* 2H-WSSe, 2D sheet, 2-layer: r²SCAN+rVV10 (remark: doubtful) IP 4.56 eV
* orthorhombic SnSiO4(010) (Cmmm, orthorhombic), 9.8 Å thick film: PBEsol+D3(BJ) IP 7.05 eV